Simulation summary

NiCo2Ti3Si3 in Cm, No. 8, (001) plane strained biaxially by +1.5%; PBEsol; computed band gap: 0.00 eV